Calculated properties

With DFT (r2SCAN), we obtain for UPtGe in R3m a formation enthalpy of -0.68 eV/atom.
With DFT (r2SCAN), we obtain for BeSiN2 in Pca21 a shear modulus G of 161 GPa and a modulus of elasticity of 391 GPa.
Calculations on NiPdGe in P4/nmm with DFT (r2SCAN) yield a magnetization M of 0.00 μ_B/atom.
With r2SCAN+rVV10, we obtain for Al4Sb2Te3 in Imm2 a density ρ of 4.39 g cm⁻³, a decomposition energy (negative if stable) of 7 meV atom⁻¹ and a cohesive energy of 3.51 eV/atom.
Calculations on LiZr2TaN4 in P4/mmm with DFT (r2SCAN) yield a formation enthalpy of -1.57 eV/atom.
With r2SCAN+rVV10, we obtain for the (111) surface of ZrRuTe in F-43m (remark: may be polar) a surface energy per unit area of 1.82 J m-2.
With DFT (r2SCAN), we obtain for Pt15RuAsS15 in P1 (remark: the magnetic order is undecided) a magnetization M of 0.03 μ_B/atom.
Calculations on Ta3Os in Pm-3n with DFT (r2SCAN) yield a magnetization M of 0.00 μ_B/atom.
With DFT (r2SCAN), we obtain for Re2AuPdN4 in P-3m1 a mean atomic volume of 11.4 A^3/atom.
Calculations on In8ZnSr3I32 in P1 with optB86b-vdW yield a magnetization M of 0.00 μ_B/atom.
Calculations on Cs2Ta(O2)F5 in P1 with hybrid DFT (HSE06) yield a theoretical E_g of 5.44 eV.
Calculations on NiZr8As4Te8 in R-3m with DFT (r2SCAN) yield a theoretical E_g of 0.00 eV.